Simulation summary

Q: What does PBEsol give for rutile F₂Mg (-2.4% biaxial strain in the (001) plane)?
A: The total (electronic + ionic) dielectric constant is 5.3.
In the lab, unstrained F2Mg (P42/mnm) shows a static permittivity of 5.5.